harmonic transition-state theory on rev-vdW-DF2 predicts that the reaction SiClN(C(CH3)(NCH3))(CH3)* → SiN(C(CH3)(NCH3))(CH3)* + Cl* on Sc/Si-terminated ScSi(010) (axes c < a < b) (remark: this method missed its lab check on barriers; no saddle was found on the path) has a lg(k_fwd/s⁻¹) at 200 °C of 12.9, a lg(k_fwd/s⁻¹) at 300 °C of 13.0, a lg(k_fwd/s⁻¹) at 400 °C of 13.1 and a common logarithm of the rate constant of the back reaction in s⁻¹ per site, at 300 °C and unit coverages of 3.0. binary-encounter-Bethe (BEB) theory on G0W0 levels//ωB97X-D3(BJ) gives gaseous CrO2 (name: chromium dioxide) (remark: not checked against measurements) a total EI cross section (100 eV) of 7.14 Å², a total EI cross section (200 eV) of 6.28 Å², a total EI cross section (500 eV) of 4.04 Å² and a total EI cross section (1000 eV) of 2.55 Å².